{"compound": "clean Pd(111) surface", "system": "surface Pd atom (bonded to 9 Pd, and to C of the adsorbate; 0.2 Å above the adsorbate-free surface's top heavy atom; one of 5 alike) beside reacted Mo(CO)6 (split into C5MoO5 (on Pd) and CO (on Pd)), coverage = 0.95/nm2", "method": "r2SCAN ΔSCF on r2SCAN+rVV10 geometries", "remark": "its lab check passed, but had no case like this; other products may be lower", "E_B(Pd 3d5/2) (E_F = 0, calibrated to one experimental line) [eV]": 335.63, "Pd 3d5/2 binding energy shift relative to the substrate peak [eV]": 0.54, "Pd 3d5/2 XPS shift due to initial-state effects, measured from the substrate's own peak [eV]": 0.10, "core-hole screening contribution to the Pd 3d5/2 BE shift relative to the substrate signal [eV]": 0.44}